Calculated properties

Q: What does r²SCAN give for Pt₂CuGe in Fmmm?
A: The σ_abs/V for a small spherical nanoparticle in water at λ = 400–700 nm is 13 μm²/μm³ and the σ_abs/V for a small spherical nanoparticle in water at λ = 700–1350 nm is 5.2 μm²/μm³.

Q: What does r²SCAN give for La2HgO2S2 in P42/nmc?
A: The number of 5d electrons per lanthanum atom in filled states is 1.3, the centroid of the occupied La 5d PDOS (E_VBM = 0) is -2.81 eV, the number of 4f electrons per lanthanum atom in filled states is 0.2, the centroid of the occupied La 4f PDOS (E_VBM = 0) is -1.91 eV, the number of 5d electrons per mercury atom in filled states is 9.9 and the centroid of the occupied Hg 5d PDOS (E_VBM = 0) is -6.29 eV.

Task: estimate the r2SCAN+rVV10 shifted to the HSE06 gap result for SiS2 in P21/c.
Answer: E_onset (direct absorption, α = 1/μm) 4.46 eV, calculated offset of the absorption onset above the band gap 0.38 eV, E_onset (direct absorption, α = 10/μm) 4.81 eV, 589 nm absorption coefficient due to k-conserving transitions 0.00 per μm and limiting efficiency of a 0.5-micrometre-thick solar cell based on the direct absorption spectrum 0.0 %

Task: estimate the r2SCAN+rVV10 result for antimony sulphoiodide in Pnma.
Answer: NN Sb–S separation 2.49 Å and NN Sb–I separation 3.11 Å

Q: What does r2SCAN + spin-orbit coupling give for Na₂CuAs in Cmcm?
A: The valence-band spin splitting is 0.00 meV, the linear spin-splitting coefficient for holes is 0.00 eV Å, the conduction-band spin splitting is 0.00 meV and the conduction-band spin-splitting coefficient α is 0.00 eV Å.

Q: What does r²SCAN give for Ni₂ZnIn₂ in Immm?
A: The unscreened plasma frequency is 6.26 eV, the root-mean-square Fermi velocity is 7.23 ×10⁵ m/s, the bulk resistivity × electron mean free path is 9.76 ×10⁻¹⁶ Ω m², the lowest plasma frequency ω_p is 4.80 eV, the ω_p,max is 7.10 eV and the ρ × λ (best axis) is 7.54 ×10⁻¹⁶ Ω m².

Q: What does r²SCAN give for AgMgF₆ in P3̄1c?
A: The volume per atom is 12 Å³/atom.

Q: What does r²SCAN give for Ni₂Pt₅Ge in Pbam?
A: The electric field gradient V_zz at Ni is -5.13 ×10²¹ V/m², the Ni quadrupolar asymmetry parameter η_Q is 0.10, the Ni NQCC (absolute value) is 20.1 MHz, the maximum nickel nuclear quadrupole resonance (NQR) frequency is 10.1 MHz, the electric field gradient V_zz at Ge is 7.58 ×10²¹ V/m² and the Ge quadrupolar asymmetry parameter η_Q is 0.47.

Q: What does r2SCAN+rVV10 give for C14H9BrO3S in P21?
A: The Br NQCC (absolute value) is 567 MHz and the maximum bromine nuclear quadrupole resonance (NQR) frequency is 284 MHz.

Task: estimate the r2SCAN+rVV10 result for CaAgScTe₃ in P2₁/m.
Answer: stiffness coefficient c46 -0.3 GPa

Q: What does r2SCAN+rVV10 shifted to the HSE06 gap give for Cs₂NaLuBi₂ in Ibam?
A: The real part of the refractive index for E ∥ a at 589 nm is 3.22, the n (E ∥ b, λ = 589 nm) is 3.20 and the RI at 589 nm (along c) is 4.13.

Task: estimate the r²SCAN result for TiPd₆Al₂ in C2/m.
Answer: imaginary part of the interband dielectric function at 0.5 eV 80, imaginary part of the interband dielectric function at 0.75 eV 56, imaginary part of the interband dielectric function at 1 eV 41, imaginary part of the interband dielectric function at 1.25 eV 31, imaginary part of the interband dielectric function at 1.5 eV 31 and imaginary part of the interband dielectric function at 2 eV 26